Calculations on LuYCl₆ (space group No. 43) with r2SCAN yield a heat of formation of -2.6 eV/atom. Calculations on Ru₃Al₂Ge₂ (space group No. 139) with r2SCAN yield a heat of formation of -0.5 eV/atom. With r2SCAN, we obtain for Ca2MgPd13Si2 (space group R3m) a heat of formation of -0.6 eV/atom. With HSE06, we obtain for alpha-NaFeO2-type SrHfN2 (space group R-3m) a heat of formation of -1.4 eV/atom. Calculations on CsSi₃BP₄ (space group No. 11) with vdW-DF-cx yield a heat of formation of -0.3 eV/atom. With r2SCAN, we obtain for Ni₂₅RhPt₅AuGe₃₀BAs (space group No. 6) a heat of formation of -0.3 eV/atom. With HSE06, we obtain for Be₅Si₃P₆Te₂ (space group No. 217) a heat of formation of -0.4 eV/atom. With r2SCAN+rVV10, we obtain for Na2Al2SnAs4 (space group P-421m) a heat of formation of -0.4 eV/atom.